r2SCAN+SOC predicts that the (110) surface of CoNi5 (P4/mmm) (5.2 Å film) has a work function Φ of 4.92 eV.
BEEF-vdW gives orthorhombic Ag2In4AsPTe4 (C222) an E_f of -0.24 eV per atom.
DFT (PBEsol) predicts that Cs2K2OsO4 (C2/m) (remark: doubtful) has a direction-averaged hole mass m_h (harmonic mean) of 4.298 m_e.
r2SCAN meta-GGA predicts that tetragonal TaGa2Al(100) (I4/mmm) (thickness t = 7.6 Å) has a specific surface energy of 1.78 J/m².